Computed values

| formula | system | method | remark | result |
|---|---|---|---|---|
| α-Ga2O3 (R-3c) doped with Si on 6.25% of the Ga sites (2.6×10²¹ cm⁻³) | periodic array of neutral dopants, at the undoped r2SCAN lattice | r2SCAN | not checked against measurements | change from spin-orbit coupling in the Fermi level's depth in the band (undoped host with as many electrons in rigid bands) 0.000 eV |
| CdTe (F-43m) with P replacing 6.25% of the Te atoms (9.0×10²⁰ cm⁻³) | periodic array of neutral dopants, at the undoped r2SCAN+rVV10 lattice | r2SCAN | not checked against measurements | change from spin-orbit coupling in the Fermi level's depth in the band (undoped host with as many holes in rigid bands) 0.146 eV |
| α-Ga2O3 (R-3c) with Ta on 6.25% of the Ga sites (2.6×10²¹ cm⁻³) | periodic array of neutral dopants, at the undoped r2SCAN lattice | r2SCAN | not checked against measurements; dopant states pin the Fermi level, so the carrier count is an estimate | change from spin-orbit coupling in the Fermi level's depth in the band (undoped host with as many electrons in rigid bands) 0.000 eV |
| magnesium-doped InAlP2 (P-4m2) containing 6.8×10²⁰ cm⁻³ of substitutional Mg_Al (6.25% of that sublattice) | ordered alloy, periodic array of neutral dopants, at the undoped r2SCAN lattice | r2SCAN | not checked against measurements | change from spin-orbit coupling in the Fermi level's depth in the band (undoped host with as many holes in rigid bands) 0.025 eV |
| AlP (F-43m) with Sn on 1.56% of the Al sites (3.8×10²⁰ cm⁻³) | periodic array of neutral dopants, at the undoped r2SCAN lattice | r2SCAN | not checked against measurements | change from spin-orbit coupling in the Fermi level's depth in the band (undoped host with as many electrons in rigid bands) 0.000 eV |